Within LDA, HfZr2CN2 (C2/m) ((001) in-plane biaxial strain of +1%) is found to have a mean density of states in a window of roughly ±0.4 eV centred on EF of 0.279 states/eV per atom.
Within PBE+U, Ca2LuCoO5 (calcium lutetium cobalt oxide) (Ima2) is found to have an E_f of -2.93 eV/atom.
Within PET-OMAD-S (machine-learned potential), NbMoN2 (niobium molybdenum nitride) (P-3m1) (P = 15 GPa) is found to have a volume per atom of 9.8 Å^3/atom.
Within HSE06, MgCdSn2O6 (magnesium cadmium tin oxide) (R3) is found to have a computed lowest direct band-gap energy E_dir of 3.310 eV.
InGaAlP3 (Cm) was studied in PET-OMAD-S+D3(BJ) (machine-learned potential) (remark: without LO-TO splitting), where its highest optical phonon frequency at Γ equals 434 cm-1.
W5MoN6 (tungsten molybdenum nitride) (P3m1) (shear strain of +1.12% between the [0001] and [1-100] directions) was studied in PET-OMAD-S (machine-learned potential), where its E(ε) − E(0) equals 0.267 meV/atom and its τ equals 0.782 GPa.
GaB4N3P2 (R3m) ((0001) in-plane biaxial strain of +3%) was studied in PBEsol, where its volume per atom equals 9.8 Å^3/atom.
K2Zn3P2Br2 (Ima2) (shear strain of +3% between the [001] and [100] directions) was studied in RPBE, where its effective mass of electrons equals 0.29 m0.